Relaxed structures from a DFT study of these cases:
- a regular As-As bond with added Cl near the interface of Al2O3 on As-terminated In0.5Ga0.5As(001)
- a regular As-As bond near the interface of Al2O3 on As-terminated In0.5Ga0.5As(001)

They can include metastable forms and reference structures, such as a clean host or a free molecule. Learned potentials proposed many of the starting structures, and made any amorphous part.

A periodic cell (Al58As56ClGa24H4In24O81, net moment 1 μB), relaxed in r2SCAN:
248
Lattice="11.849 0 0 0 11.7451 0 -0.5169 -0.4714 31.2563" pbc="T T T"
As 0.921 0.732 0.223
As 7.946 2.071 0.245
As 4.135 4.704 0.213
As 8.109 7.728 0.262
As 10.64 4.824 0.4
H 5.241 5.728 0.416
As 0.662 6.49 0.493
As 3.466 9.352 0.646
As 9.591 9.688 0.645
In 11.796 2.749 1.562
In 5.79 8.712 1.556
Ga 2.643 11.467 1.601
Ga 8.515 -0.002 1.74
In 5.715 2.936 1.676
Ga 2.615 5.707 1.902
Ga 8.998 5.928 1.858
In 11.687 8.599 1.877
As 4.101 1.3 3.006
As 10.076 1.379 3.107
As 7.381 4.406 3.108
As 4.176 7.186 3.181
As 7.246 10.167 3.21
As 1.41 4.106 3.298
As 1.384 10.127 3.294
As 10.131 7.276 3.509
Ga 8.681 2.823 4.568
In 5.642 11.657 4.633
Ga 2.843 2.713 4.667
In 5.709 5.708 4.68
Ga 2.794 8.636 4.664
In 11.578 11.609 4.659
In 11.71 5.634 4.771
Ga 8.645 8.739 4.757
As 1.415 1.281 6.116
As 7.311 1.355 6.068
As 4.104 10.151 6.136
As 4.165 4.192 6.152
As 10.012 4.219 6.153
As 1.443 7.182 6.156
As 7.283 7.212 6.152
As 10.03 10.168 6.191
Ga 8.655 -0.101 7.577
In 5.758 2.763 7.637
In 11.668 2.763 7.578
Ga 2.789 5.695 7.573
Ga 8.665 5.737 7.597
In 11.653 8.649 7.605
In 5.701 8.689 7.609
Ga 2.742 11.581 7.626
As 10.05 1.311 9.038
As 1.404 4.264 9.032
As 4.127 7.164 9.039
As 7.306 10.17 9.048
As 4.13 1.306 9.095
As 7.322 4.273 9.097
As 10.031 7.195 9.079
As 1.383 10.117 9.102
In 11.613 -0.146 10.549
Ga 2.766 2.824 10.508
Ga 8.721 2.783 10.497
In 11.63 5.688 10.516
Ga 2.764 8.601 10.505
Ga 8.646 8.696 10.518
In 5.739 -0.15 10.574
In 5.688 5.729 10.557
As 1.361 1.402 11.945
As 7.364 1.362 11.998
As 10.079 4.181 12.002
As 1.392 7.135 11.974
As 7.282 7.216 11.994
As 4.155 10.041 11.955
As 9.989 10.157 12.017
As 4.11 4.257 12.056
Ga 2.768 -0.138 13.231
Ga 8.651 5.67 13.341
In 11.609 8.612 13.366
Ga 8.693 -0.06 13.528
In 5.797 2.827 13.492
Ga 2.705 5.701 13.526
In -0.167 2.795 13.586
In 5.706 8.63 13.564
As 1.295 10.277 14.631
As 4.179 1.199 14.713
As 10.035 7.056 14.76
As 7.353 4.347 14.985
As 4.001 7.19 15.006
As 7.335 10.194 14.96
As 10.107 1.358 15.128
As 1.404 4.218 15.163
Ga 8.852 8.648 16.191
Ga 2.636 8.974 16.174
Ga 2.887 2.482 16.326
In 5.571 -0.221 16.438
Ga 8.697 2.912 16.505
In 5.564 5.615 16.505
In 11.509 5.758 16.498
In -0.17 11.434 16.491
As 6.996 7.638 17.45
As 0.595 8.037 17.435
H 8.43 0.304 17.747
As 2.039 0.554 17.816
As 7.318 1.335 17.805
As 4.606 3.388 17.781
As 10.513 9.485 17.82
As 3.663 10.408 17.907
As 10.02 4.489 18.276
Cl 3.378 6.865 18.44
H 0.923 7.872 18.894
Al 3.182 4.761 19.004
O 9.635 -0.232 19.733
O 1.527 4.681 19.731
O 6.881 5.94 19.849
O 0.032 1.936 19.901
Al -0.035 3.741 19.861
Al 6.923 7.9 19.901
Al 8.642 5.747 19.981
O 6.887 9.698 20.085
Al 1.579 1.018 20.202
O 4.635 0.477 20.281
Al 7.453 1.785 20.259
O 8.769 7.528 20.42
Al 10.419 1.069 20.488
O 9.147 2.354 20.497
Al 8.347 10.686 20.48
Al 4.431 2.11 20.697
O 6.096 2.878 20.69
O 3.908 5.118 20.662
Al 5.672 10.94 20.72
O 2.638 2.272 20.935
Al 5.514 5.8 20.944
O 7.194 0.192 21.029
Al 2.196 5.778 21.146
O 5.492 7.58 21.112
O 1.043 -0.225 21.259
O 2.67 7.474 21.512
O 11.191 3.835 21.566
O 8.777 4.988 21.607
O 0.432 6.344 21.635
Al 9.834 8.257 21.697
O -0.314 8.841 21.904
O 9.119 9.887 21.864
Al 9.357 3.336 21.991
Al 4.159 8.346 22.047
O 4.733 10.09 22.028
O 10.474 0.773 22.279
O 6.284 5.169 22.45
Al 1.094 7.805 22.44
Al 0.625 10.349 22.413
O 4.448 2.71 22.514
Al 6.171 3.361 22.457
O 1.983 4.664 22.541
O 7.792 2.565 22.605
Al 2.664 3.044 22.646
Al 0.2 4.941 22.651
Al 7.952 5.91 22.946
O 9.29 7.177 23.015
O 1.924 9.376 23.075
Al 9.715 10.89 23.2
Al 11.365 1.828 23.401
O 1.2 2.353 23.384
Al 4.792 11.003 23.611
O 10.088 3.028 23.664
O 4.137 7.743 23.75
O 5.888 0.759 23.759
O 11.39 10.773 23.828
O 8.462 0.051 24.009
Al 7.465 1.517 24.009
O 3.526 0.53 24.123
O 1.26 7.258 24.139
O 6.157 3.148 24.322
O -0.398 5.157 24.33
O 7.107 7.077 24.265
Al 4.63 1.969 24.423
O 8.326 4.867 24.401
O 6.135 10.025 24.386
O 9.051 9.462 24.525
O 3.215 3.268 24.643
Al 8.812 7.741 24.649
Al 2.595 8.552 24.592
Al 5.414 7.186 24.816
Al 9.96 4.305 24.91
O 3.764 9.979 24.864
Al 7.717 10.478 24.973
O -0.134 1.439 25.12
Al 6.695 4.632 25.116
Al 1.519 2.408 25.233
O 5.13 5.475 25.272
Al -0.158 -0.285 25.43
Al 0.853 6.006 25.359
Al 3.009 -0.289 25.677
O 7.924 1.675 25.806
Al 3.617 4.595 25.802
O 1.341 10.741 25.936
O 2.525 5.907 25.972
O 9.587 6.976 25.97
Al 5.321 9.857 26.006
O 0.993 3.74 26.241
O 2.437 1.3 26.303
O 4.95 1.969 26.263
O 5.337 8.099 26.342
O 2.252 8.446 26.35
O 10.276 -0.023 26.501
O 9.872 3.464 26.453
Al 9.571 1.657 26.58
O 7.113 10.272 26.611
Al 6.572 2.324 26.758
O 6.829 4.09 26.762
O 0.325 6.674 26.933
O 4.407 11.117 26.891
Al 10.621 7.527 27.245
O 11.161 9.226 27.287
Al 1.147 9.556 27.357
Al 3.514 2.031 27.533
O 3.522 3.85 27.461
Al 2.173 6.984 27.494
Al 1.12 3.665 27.989
Al 10.618 10.793 28.014
Al 5.224 7.621 28.073
Al 9.704 3.7 28.298
O 3.852 6.532 28.284
Al 7.684 10.024 28.278
O 9.402 1.92 28.36
O 6.913 2.022 28.429
Al 6.769 4.834 28.357
O 6.602 6.569 28.433
O 8.383 8.467 28.397
O 0.462 11.126 28.378
O 1.851 2.133 28.623
O 11.363 4.106 28.685
O 1.705 5.285 28.723
O 1.777 8.441 28.682
Al 4.751 11.22 28.655
O 8.477 4.903 28.767
O 10.346 6.757 28.84
O 4.711 9.162 28.802
O 9.053 11.101 28.76
O 4.457 1.337 28.907
Al 3.633 4.885 28.984
O 6.544 11.181 29.026
Al 8.444 6.853 29.094
Al 8.02 0.811 29.206
O 5.435 4.092 29.23
O 2.973 11.038 29.194
Al 1.549 0.461 29.348
Al -0.071 5.737 29.337
Al 3.064 9.275 29.597
Al 5.681 2.346 29.699
H 9.496 9.417 30.472

A periodic cell (Al58As56ClGa24H4In24O81, charge +1), relaxed in r2SCAN:
248
Lattice="11.849 0 0 0 11.7451 0 -0.5169 -0.4714 31.2563" pbc="T T T"
As 0.911 0.719 0.224
As 4.133 4.701 0.214
As 7.96 2.075 0.265
As 8.111 7.734 0.262
As 10.635 4.82 0.406
H 5.242 5.721 0.425
As 0.659 6.486 0.51
As 3.458 9.338 0.642
As 9.595 9.692 0.646
In 11.792 2.74 1.559
In 5.785 8.71 1.552
Ga 2.635 11.453 1.6
Ga 8.518 -0.006 1.747
In 5.712 2.922 1.684
Ga 2.612 5.699 1.906
Ga 8.993 5.925 1.858
In 11.68 8.596 1.886
As 4.092 1.288 3.002
As 10.077 1.373 3.108
As 7.374 4.403 3.106
As 4.175 7.176 3.174
As 7.245 10.161 3.204
As 1.407 4.095 3.293
As 1.384 10.117 3.299
As 10.123 7.271 3.511
Ga 8.676 2.816 4.559
In 5.642 11.65 4.624
Ga 2.837 2.703 4.661
In 5.7 5.7 4.677
Ga 2.796 8.62 4.656
In 11.575 11.601 4.654
In 11.706 5.625 4.76
Ga 8.638 8.737 4.754
As 1.41 1.272 6.109
As 7.311 1.346 6.06
As 4.156 4.184 6.146
As 10.007 4.212 6.139
As 1.442 7.166 6.147
As 7.271 7.21 6.143
As 4.111 10.134 6.118
As 10.026 10.165 6.187
Ga 8.657 -0.101 7.572
In 5.753 2.754 7.619
In 11.659 2.755 7.561
Ga 2.78 5.679 7.569
Ga 8.656 5.733 7.568
In 11.652 8.637 7.585
In 5.699 8.686 7.608
Ga 2.744 11.559 7.591
As 10.047 1.316 9.041
As 1.391 4.244 9.029
As 4.115 7.16 9.032
As 10.023 7.184 9.05
As 7.314 10.165 9.047
As 4.129 1.273 9.058
As 7.317 4.273 9.069
As 1.389 10.106 9.074
In 11.635 -0.152 10.513
Ga 2.757 2.766 10.462
Ga 8.711 2.804 10.481
In 5.688 5.724 10.526
In 11.6 5.673 10.49
Ga 2.747 8.591 10.491
Ga 8.667 8.689 10.497
In 5.745 -0.146 10.556
As 1.34 7.138 11.947
As 4.166 10.032 11.934
As 1.372 1.366 11.951
As 7.353 1.389 11.981
As 4.106 4.201 11.973
As 10.06 4.187 12.013
As 7.3 7.202 11.967
As 10.031 10.15 11.991
Ga 2.792 -0.176 13.233
Ga 8.74 -0.03 13.439
Ga 2.632 5.593 13.37
Ga 8.645 5.686 13.363
In 11.61 8.621 13.411
In 5.783 2.844 13.485
In 5.741 8.633 13.513
In -0.193 2.759 13.558
As 4.098 1.278 14.728
As 1.352 10.255 14.696
As 4.008 7.018 14.788
As 9.961 7.117 14.829
As 7.392 10.255 14.876
As 7.317 4.39 15.017
As 10.104 1.319 15.124
As 1.364 4.228 15.085
Ga 2.665 8.675 15.97
In 5.78 0.085 16.289
Ga 8.823 8.768 16.276
Ga 2.746 2.538 16.38
In 11.498 5.74 16.437
Ga 8.72 2.945 16.459
In 5.481 5.655 16.504
In -0.084 -0.238 16.577
As 4.78 9.507 17.196
As 0.734 7.934 17.435
As 6.63 7.874 17.463
As 2.122 0.576 17.724
As 4.542 3.514 17.712
H 8.471 0.36 17.793
As 7.389 1.419 17.864
As 10.66 9.455 17.898
As 9.991 4.519 18.251
H 1.184 7.704 18.86
Cl 3.89 9.489 19.288
Al 3.019 3.979 19.422
O 9.643 -0.237 19.746
O 1.42 4.697 19.752
O 6.881 5.937 19.804
O 0.013 1.987 19.944
Al -0.146 3.773 19.87
Al 6.918 7.879 19.928
Al 1.587 1.073 20.032
Al 8.636 5.736 19.975
O 6.937 9.666 20.122
O 4.609 0.402 20.335
Al 7.471 1.776 20.342
O 8.774 7.519 20.392
Al 10.433 1.066 20.505
O 9.162 2.353 20.535
O 2.769 2.49 20.519
O 3.84 5.188 20.544
Al 8.355 10.686 20.513
O 6.078 2.839 20.73
Al 5.648 10.843 20.713
Al 4.483 1.999 20.792
Al 5.49 5.772 20.882
O 7.173 0.17 21.032
Al 2.151 5.86 21.051
O 5.507 7.536 21.137
O 1.161 -0.101 21.246
O 2.665 7.524 21.445
O 11.162 3.896 21.596
O 8.744 4.985 21.602
O 0.403 6.42 21.602
Al 9.867 8.261 21.661
O -0.285 8.92 21.838
O 9.136 9.879 21.879
Al 9.357 3.356 22.024
Al 4.172 8.344 22.04
O 4.784 10.062 22.097
O 10.53 0.765 22.284
O 6.248 5.157 22.409
Al 1.103 7.882 22.398
Al 0.677 10.435 22.36
O 4.377 2.703 22.509
Al 6.162 3.365 22.484
O 1.997 4.793 22.516
O 7.788 2.562 22.613
Al 0.192 5.026 22.639
Al 2.727 3.272 22.895
Al 7.929 5.925 22.933
O 9.302 7.182 22.987
O 1.959 9.43 23.034
Al 9.749 10.854 23.226
Al 11.421 1.865 23.364
O 1.254 2.448 23.363
Al 4.82 11.006 23.638
O 10.104 3.025 23.684
O 4.122 7.74 23.743
O 5.905 0.786 23.75
O 11.43 10.747 23.815
O 8.498 0.046 24.019
Al 7.495 1.5 24.015
O 1.244 7.332 24.099
O 3.556 0.54 24.161
O 7.108 7.089 24.232
O 6.123 3.18 24.317
O -0.389 5.191 24.329
O 8.319 4.87 24.388
O 6.167 10.056 24.421
Al 4.659 1.956 24.482
O 9.081 9.461 24.532
Al 8.829 7.739 24.628
Al 2.601 8.596 24.579
O 3.25 3.326 24.676
Al 5.416 7.208 24.807
Al 9.969 4.322 24.921
O 3.791 9.986 24.882
O -0.046 1.403 25.044
Al 7.755 10.481 25.003
Al 6.696 4.641 25.136
Al 1.509 2.381 25.274
O 5.139 5.503 25.296
Al 0.826 6.12 25.332
Al -0.131 -0.297 25.412
Al 3.037 -0.289 25.708
O 7.913 1.68 25.811
Al 3.629 4.645 25.86
O 1.368 10.744 25.938
O 2.48 5.908 25.953
O 9.593 6.973 25.956
Al 5.354 9.868 26.034
O 2.471 1.307 26.323
O 4.964 1.984 26.292
O 0.977 3.683 26.281
O 5.359 8.108 26.339
O 2.254 8.444 26.335
O 10.314 0.026 26.493
O 9.871 3.469 26.46
Al 9.55 1.672 26.608
O 7.15 10.273 26.635
Al 6.582 2.329 26.796
O 6.838 4.093 26.775
O 0.307 6.724 26.918
O 4.44 11.128 26.91
Al 10.592 7.558 27.259
O 11.159 9.255 27.273
Al 1.152 9.558 27.353
O 3.529 3.864 27.484
Al 2.157 6.987 27.496
Al 3.517 2.044 27.576
Al 1.117 3.664 28.016
Al 10.642 10.825 28.011
Al 5.226 7.624 28.07
Al 9.71 3.709 28.322
O 3.854 6.529 28.257
Al 7.719 10.017 28.299
O 9.402 1.931 28.379
Al 6.775 4.851 28.37
O 6.61 6.586 28.436
O 8.439 8.46 28.377
O 0.488 11.135 28.375
O 6.923 2.02 28.457
O 1.873 2.14 28.652
O 11.367 4.108 28.711
O 1.696 5.309 28.718
O 1.785 8.449 28.674
Al 4.772 11.224 28.68
O 8.483 4.915 28.774
O 10.357 6.759 28.849
O 4.718 9.162 28.801
O 9.075 11.114 28.759
O 4.477 1.343 28.931
Al 3.636 4.901 29.006
O 6.568 11.168 29.048
Al 8.46 6.858 29.113
Al 8.026 0.806 29.237
O 5.447 4.103 29.241
O 2.992 11.044 29.206
Al 1.565 0.46 29.368
Al -0.072 5.74 29.365
Al 3.07 9.279 29.599
Al 5.692 2.362 29.73
H 9.513 9.418 30.476

A periodic cell (Al58As56ClGa24H4In24O81, charge +1), relaxed in r2SCAN:
248
Lattice="11.849 0 0 0 11.7451 0 -0.5169 -0.4714 31.2563" pbc="T T T"
As 0.922 0.702 0.235
As 4.136 4.689 0.201
As 7.97 2.079 0.26
As 8.12 7.722 0.265
As 10.637 4.782 0.393
H 5.246 5.703 0.427
As 0.656 6.455 0.506
As 3.478 9.319 0.634
As 9.611 9.676 0.644
In 11.799 2.718 1.57
In 5.8 8.692 1.555
Ga 2.649 11.426 1.603
Ga 8.532 -0.026 1.746
In 5.725 2.893 1.678
Ga 9.005 5.89 1.849
Ga 2.62 5.673 1.906
In 11.692 8.564 1.886
As 4.114 1.252 2.998
As 10.093 1.339 3.115
As 7.391 4.366 3.102
As 4.194 7.147 3.174
As 7.27 10.127 3.211
As 1.426 4.063 3.296
As 1.401 10.08 3.296
As 10.142 7.227 3.504
Ga 8.692 2.778 4.566
In 5.661 11.611 4.627
Ga 2.861 2.661 4.659
In 5.723 5.66 4.673
Ga 2.814 8.586 4.66
In 11.593 11.557 4.657
In 11.725 5.588 4.766
Ga 8.664 8.684 4.756
As 1.446 1.216 6.106
As 7.337 1.295 6.065
As 4.194 4.129 6.142
As 10.039 4.159 6.147
As 7.317 7.139 6.144
As 4.134 10.093 6.128
As 1.473 7.12 6.15
As 10.06 10.102 6.187
In 5.784 2.697 7.63
In 11.697 2.694 7.557
Ga 2.821 5.626 7.561
Ga 8.698 5.665 7.597
In 5.734 8.617 7.582
In 11.686 8.58 7.601
Ga 2.771 11.514 7.618
Ga 8.684 11.574 7.564
As 10.093 1.231 9.019
As 1.443 4.179 9.014
As 4.177 7.087 9.019
As 7.35 10.075 9.026
As 4.166 1.228 9.089
As 7.36 4.19 9.095
As 10.077 7.114 9.079
As 1.429 10.035 9.1
Ga 2.797 2.741 10.496
Ga 8.763 2.686 10.479
In -0.166 5.597 10.503
In 5.732 5.655 10.543
Ga 2.831 8.521 10.489
Ga 8.689 8.61 10.505
In 5.768 11.479 10.537
In 11.648 11.514 10.529
As 1.408 1.295 11.933
As 1.487 7.025 11.947
As 7.427 1.206 11.952
As 10.126 4.085 11.977
As 4.152 4.176 12.037
As 7.329 7.133 11.992
As 4.213 9.944 11.971
As 10.039 10.059 12.009
Ga 2.81 11.507 13.232
Ga 8.708 5.578 13.311
In -0.144 8.515 13.291
In 5.83 2.665 13.373
Ga 8.727 -0.193 13.534
In -0.134 2.682 13.548
Ga 2.775 5.613 13.542
In 5.782 8.546 13.584
As 1.358 10.147 14.63
As 4.224 1.117 14.697
As 10.165 6.945 14.695
As 7.401 4.148 14.855
As 7.401 10.081 15.034
As 10.143 1.24 15.106
As 1.444 4.104 15.111
As 4.083 7.111 15.058
Ga 9.022 8.542 16.143
Ga 2.71 8.893 16.201
Ga 2.927 2.427 16.284
In 5.661 5.421 16.362
In -0.15 11.307 16.446
In 5.591 11.464 16.443
Ga 8.732 2.802 16.453
In 11.571 5.611 16.463
As 7.687 6.876 17.377
As 0.751 7.845 17.438
As 2.003 0.525 17.73
H 8.406 0.268 17.808
As 7.305 1.312 17.803
As 4.552 3.458 17.765
As 10.668 9.335 17.856
As 3.64 10.414 17.917
Cl 5.864 8.243 18.061
As 9.958 4.436 18.218
H 1.162 7.646 18.884
Al 2.978 4.049 19.396
O 1.363 4.732 19.73
O 9.643 -0.227 19.756
Al -0.182 3.773 19.847
Al 8.478 5.887 19.818
O 0.02 1.979 19.919
O 6.704 6.104 19.962
Al 1.598 1.084 20.076
Al 6.782 7.979 20.138
Al 7.46 1.826 20.229
O 6.873 9.755 20.238
O 4.576 0.461 20.326
O 2.737 2.522 20.437
Al 10.413 1.092 20.505
O 9.144 2.377 20.526
O 3.752 5.253 20.544
O 8.645 7.63 20.472
Al 8.341 10.744 20.543
Al 4.472 2.089 20.716
O 6.089 2.882 20.708
Al 5.668 10.994 20.812
Al 2.057 5.909 21.027
Al 5.332 5.905 21.013
O 7.187 0.27 21.055
O 5.322 7.678 21.245
O 1.191 -0.075 21.287
O 2.561 7.577 21.412
O 8.671 5.059 21.496
O 11.127 3.917 21.567
O 0.32 6.45 21.613
Al 9.819 8.312 21.69
O -0.321 8.969 21.858
O 9.11 9.936 21.909
Al 9.305 3.441 21.976
Al 3.966 8.497 22.106
O 4.686 10.18 22.089
O 10.536 0.788 22.284
O 4.335 2.786 22.447
Al 1.033 7.903 22.408
Al 0.668 10.463 22.378
Al 6.135 3.412 22.461
O 1.946 4.85 22.506
O 6.174 5.215 22.457
O 7.772 2.658 22.638
Al 0.137 5.043 22.637
Al 2.707 3.348 22.907
Al 7.906 5.971 22.882
O 9.295 7.208 23.005
O 1.989 9.445 22.999
Al 9.743 10.902 23.243
Al 11.394 1.927 23.348
O 1.231 2.512 23.352
O 5.871 0.848 23.722
O 10.082 3.09 23.65
Al 4.769 11.081 23.651
O 4.036 7.791 23.771
O 11.426 10.768 23.832
O 8.474 0.092 24.014
Al 7.472 1.552 23.995
O 1.171 7.412 24.123
O 3.524 0.608 24.177
O 7.069 7.148 24.205
O 6.069 3.23 24.305
O 11.425 5.234 24.33
O 8.286 4.927 24.357
O 6.124 10.122 24.409
Al 4.637 2.016 24.49
O 9.05 9.498 24.537
Al 8.792 7.77 24.633
Al 2.553 8.64 24.614
O 3.23 3.38 24.673
Al 5.375 7.262 24.786
Al 9.925 4.367 24.904
O 3.748 10.044 24.886
O -0.065 1.447 25.022
Al 7.723 10.521 24.989
Al 6.655 4.699 25.098
Al 1.483 2.428 25.267
O 5.098 5.561 25.29
Al 0.774 6.173 25.341
Al -0.146 -0.246 25.416
Al 3.008 -0.234 25.723
O 7.881 1.727 25.798
Al 3.594 4.704 25.861
O 2.434 5.958 25.946
O 1.348 10.785 25.944
O 9.554 7.016 25.969
Al 5.324 9.916 26.03
O 2.439 1.36 26.331
O 4.939 2.031 26.295
O 0.953 3.723 26.279
O 5.329 8.156 26.323
O 9.839 3.511 26.443
O 2.226 8.489 26.362
O 10.296 0.077 26.488
Al 9.517 1.717 26.596
O 7.122 10.306 26.623
O 6.813 4.151 26.744
Al 6.559 2.387 26.786
O 0.268 6.772 26.932
O 4.417 11.18 26.909
Al 10.548 7.61 27.274
O 11.134 9.303 27.283
Al 1.124 9.602 27.374
O 3.497 3.911 27.48
Al 2.12 7.022 27.511
Al 3.494 2.091 27.582
Al 1.1 3.705 28.013
Al 10.621 10.877 28.01
Al 5.202 7.666 28.052
O 3.832 6.569 28.248
Al 9.688 3.749 28.311
Al 6.756 4.901 28.343
Al 7.7 10.053 28.286
O 9.378 1.972 28.365
O 6.901 2.072 28.448
O 6.589 6.636 28.422
O 8.43 8.498 28.369
O 0.467 11.186 28.374
O 1.853 2.183 28.662
O 11.345 4.151 28.694
O 1.675 5.358 28.711
O 1.755 8.489 28.692
O 9.051 11.154 28.749
Al 4.753 11.267 28.678
O 8.461 4.956 28.759
O 4.701 9.204 28.786
O 4.458 1.387 28.932
O 10.333 6.801 28.863
Al 3.624 4.942 29.004
O 6.548 11.209 29.032
Al 8.437 6.895 29.113
Al 8 0.845 29.223
O 5.431 4.151 29.219
O 2.976 11.078 29.209
Al 1.551 0.498 29.378
Al -0.094 5.779 29.357
Al 3.06 9.311 29.6
Al 5.673 2.411 29.729
H 9.527 9.404 30.473

A periodic cell (Al58As56ClGa24H4In24O81, net moment 1 μB), relaxed in r2SCAN:
248
Lattice="11.849 0 0 0 11.7451 0 -0.5169 -0.4714 31.2563" pbc="T T T"
As 0.927 0.724 0.228
As 4.144 4.715 0.202
As 7.972 2.1 0.252
As 8.125 7.734 0.273
As 10.649 4.827 0.406
H 5.248 5.742 0.405
As 0.671 6.494 0.494
As 3.479 9.344 0.63
As 9.611 9.697 0.644
In 5.803 8.716 1.549
In 11.811 2.75 1.558
Ga 2.657 11.458 1.595
Ga 8.534 0.01 1.732
In 5.73 2.94 1.668
Ga 2.627 5.711 1.893
Ga 9.013 5.929 1.866
In 11.702 8.602 1.879
As 4.118 1.299 2.992
As 10.095 1.381 3.102
As 7.391 4.41 3.106
As 4.195 7.183 3.168
As 7.269 10.172 3.195
As 1.431 4.106 3.287
As 1.406 10.123 3.294
As 10.149 7.28 3.511
Ga 8.698 2.824 4.557
In 11.599 11.611 4.649
In 5.671 11.663 4.616
Ga 2.864 2.713 4.655
In 5.722 5.712 4.678
Ga 2.822 8.629 4.653
In 11.734 5.634 4.76
Ga 8.663 8.748 4.751
As 1.439 1.28 6.102
As 7.337 1.354 6.059
As 4.183 4.19 6.145
As 10.034 4.218 6.133
As 1.472 7.174 6.145
As 7.299 7.22 6.139
As 4.144 10.142 6.109
As 10.054 10.172 6.185
Ga 8.686 -0.094 7.574
In 5.781 2.761 7.622
In 11.689 2.764 7.56
Ga 2.809 5.687 7.573
Ga 8.686 5.74 7.566
In 11.684 8.645 7.586
In 5.73 8.696 7.611
Ga 2.781 11.567 7.585
As 10.079 1.322 9.035
As 1.421 4.25 9.029
As 4.149 7.167 9.03
As 10.057 7.187 9.044
As 7.347 10.172 9.048
As 4.162 1.276 9.058
As 7.348 4.281 9.065
As 1.434 10.11 9.063
In -0.166 -0.143 10.498
Ga 2.791 2.773 10.466
Ga 8.742 2.81 10.48
In 5.723 5.734 10.531
In 11.633 5.682 10.498
Ga 2.786 8.598 10.501
Ga 8.705 8.693 10.5
In 5.777 -0.145 10.567
As 1.403 1.373 11.948
As 1.379 7.141 11.949
As 4.201 10.035 11.947
As 7.394 1.391 11.978
As 4.14 4.208 11.969
As 10.091 4.191 12.012
As 7.331 7.214 11.965
As 10.098 10.148 11.969
Ga 2.818 -0.168 13.244
Ga 8.817 -0.027 13.414
Ga 2.671 5.598 13.386
Ga 8.673 5.694 13.365
In -0.188 8.628 13.427
In 5.815 2.846 13.486
In 5.777 8.635 13.545
In -0.158 2.769 13.565
As 4.13 1.284 14.724
As 1.405 10.251 14.718
As 4.038 7.02 14.798
As 10.003 7.116 14.823
As 7.489 10.253 14.819
As 7.339 4.395 15.012
As 10.142 1.325 15.119
As 1.395 4.23 15.094
Ga 2.767 8.719 16.03
In 5.816 0.005 16.211
Ga 8.853 8.757 16.274
Ga 2.776 2.526 16.391
Ga 8.735 2.945 16.453
In 5.513 5.667 16.521
In 11.533 5.753 16.454
In -0.053 -0.239 16.582
As 4.832 9.534 17.196
As 0.783 7.943 17.437
As 6.653 7.896 17.438
As 2.146 0.574 17.744
As 4.543 3.523 17.735
H 8.476 0.362 17.767
As 7.376 1.405 17.803
As 10.691 9.449 17.895
As 9.977 4.526 18.238
H 1.198 7.698 18.87
Al 2.995 3.963 19.437
O 9.587 -0.269 19.751
O 1.385 4.663 19.755
O 6.836 5.919 19.806
Cl 3.627 9.448 19.779
O -0.028 1.955 19.925
Al -0.184 3.741 19.862
Al 6.862 7.871 19.919
Al 1.562 1.06 20.046
Al 8.592 5.73 19.968
O 6.877 9.655 20.106
O 4.58 0.43 20.266
Al 7.428 1.744 20.269
O 8.735 7.507 20.39
Al 10.386 1.038 20.497
O 9.113 2.327 20.524
Al 8.281 10.674 20.521
O 2.734 2.491 20.59
O 3.806 5.149 20.575
O 6.079 2.835 20.733
Al 5.535 10.809 20.671
Al 4.479 2.004 20.788
Al 5.449 5.774 20.905
O 7.11 0.168 21.005
Al 2.096 5.803 21.078
O 5.481 7.528 21.145
O 1.104 -0.095 21.259
O 2.594 7.419 21.515
O 11.128 3.844 21.59
O 8.728 4.969 21.59
O 0.324 6.378 21.621
Al 9.826 8.251 21.656
O -0.323 8.901 21.842
Al 4.077 8.435 21.907
O 9.088 9.867 21.883
Al 9.325 3.329 22.014
O 4.846 10.108 22.172
O 10.477 0.75 22.281
Al 0.656 10.409 22.348
O 6.236 5.146 22.415
Al 1.056 7.841 22.402
O 4.38 2.678 22.516
Al 6.159 3.351 22.491
O 1.927 4.726 22.525
Al 0.133 4.983 22.646
O 7.781 2.566 22.653
Al 2.692 3.201 22.837
Al 7.912 5.911 22.917
O 9.266 7.174 22.987
O 1.948 9.413 23.001
Al 9.726 10.843 23.215
Al 11.389 1.834 23.362
O 1.236 2.369 23.36
O 10.091 3.014 23.683
O 4.093 7.784 23.687
Al 4.848 11.021 23.673
O 5.913 0.799 23.8
O 11.413 10.745 23.808
Al 7.507 1.49 24.03
O 8.504 0.035 24.052
O 1.194 7.347 24.114
O 3.559 0.546 24.172
O 7.078 7.055 24.248
O 6.091 3.21 24.331
O 11.427 5.183 24.341
O 8.308 4.869 24.38
Al 4.649 1.973 24.481
Al 2.602 8.597 24.545
O 9.069 9.441 24.544
O 6.175 10.063 24.47
Al 8.797 7.721 24.631
O 3.211 3.31 24.655
Al 5.365 7.232 24.757
Al 9.94 4.308 24.914
O 3.781 9.994 24.898
Al 7.763 10.472 25.043
O -0.097 1.406 25.064
Al 6.661 4.695 25.108
Al 1.493 2.369 25.262
O 5.084 5.524 25.271
Al 0.789 6.128 25.33
Al -0.155 -0.303 25.407
Al 3.028 -0.286 25.705
O 7.92 1.698 25.816
Al 3.592 4.64 25.825
O 2.442 5.901 25.947
O 1.35 10.75 25.936
O 9.564 6.978 25.973
Al 5.341 9.866 26.053
O 2.454 1.303 26.328
O 4.952 2.002 26.297
O 0.959 3.664 26.28
O 5.338 8.102 26.321
O 2.24 8.443 26.315
O 10.294 0.007 26.502
O 9.862 3.475 26.463
Al 9.563 1.673 26.597
O 7.15 10.265 26.674
Al 6.577 2.368 26.767
O 6.822 4.135 26.751
O 0.288 6.722 26.933
O 4.436 11.144 26.918
Al 10.572 7.563 27.265
O 11.152 9.254 27.284
Al 1.144 9.555 27.337
O 3.508 3.87 27.466
Al 2.152 6.992 27.474
Al 3.514 2.05 27.563
Al 1.112 3.658 28.009
Al 5.22 7.624 28.047
Al 10.637 10.824 28.021
O 3.845 6.534 28.243
Al 9.704 3.714 28.312
Al 7.715 10.023 28.333
O 9.407 1.933 28.374
O 6.924 2.044 28.432
Al 6.768 4.867 28.352
O 6.608 6.601 28.438
O 8.443 8.471 28.412
O 0.483 11.135 28.381
O 1.87 2.142 28.658
O 11.361 4.111 28.708
O 1.693 5.305 28.713
O 1.789 8.456 28.661
Al 4.773 11.246 28.68
O 8.473 4.915 28.776
O 4.726 9.165 28.786
O 9.075 11.122 28.782
O 4.473 1.359 28.93
O 10.347 6.759 28.855
Al 3.626 4.905 28.982
Al 8.455 6.858 29.121
O 6.564 11.19 29.067
Al 8.028 0.829 29.219
O 5.438 4.116 29.22
O 2.998 11.051 29.212
Al -0.069 5.747 29.341
Al 1.566 0.462 29.363
Al 3.079 9.282 29.581
Al 5.696 2.379 29.708
H 9.533 9.406 30.474
